B_{Si}–O_{C} in 4H-silicon carbide (4H polytype, charge 0, spin 1/2, on the hexagonal site of C and the quasi-cubic site of Si, about Cs symmetry, nucleus: Si with 4 C at 1.88 to 1.90 Å, 3.06 Å from the atom with the most spin, mean of 2 alike) was studied in HSE (remark: the isotropic part lacks core polarization), where its weakest principal silicon-29 hyperfine coupling equals -36.0 MHz, its middle principal silicon-29 HFC value by magnitude equals -36.4 MHz and its largest-magnitude principal component of A(²⁹Si) equals -42.6 MHz.

Within HSE, the point defect Auᵢ in beta-silicon nitride (charge 0, spin 1/2, about C3h symmetry, nucleus: Si with 4 N at 1.73 Å, 6.06 Å from the atom with the most spin, mean of 6 alike) (remark: the isotropic part lacks core polarization) is found to have a weakest principal silicon-29 hyperfine coupling of -0.92 MHz, a middle principal silicon-29 HFC value by magnitude of -0.93 MHz and a largest-magnitude principal component of A(²⁹Si) of -1.08 MHz.

Zn_{Si}–Cuᵢ in silicon-I (charge +1, spin 1, about C3v symmetry, nucleus: Si with 4 Si at 2.35 to 2.38 Å and 1 Cu at 2.55 Å, 2.35 Å from the atom with the most spin, mean of 3 alike) was studied in HSE (remark: the ground state is unsure; probably depends on the cell's size; the isotropic part lacks core polarization), where its weakest principal silicon-29 hyperfine coupling equals 3.43 MHz, its middle principal silicon-29 HFC value by magnitude equals 6.11 MHz and its largest-magnitude principal component of A(²⁹Si) equals 6.78 MHz.

Within HSE, B_{Si}–F_{O} in α-quartz silica (charge -1, spin 1/2, about C1 symmetry, nucleus: Si with 3 O at 1.65 Å, with the most spin) (remark: this charge is never the stable one; the isotropic part lacks core polarization) is found to have a weakest principal silicon-29 hyperfine coupling of -1493 MHz, a middle principal silicon-29 HFC value by magnitude of -1496 MHz and a largest-magnitude principal component of A(²⁹Si) of -1661 MHz.